Simulation summary

At the DFT-r2SCAN level, trigonal TaBe2C2 in No. 164 shows a volume of 9 Å³ per atom.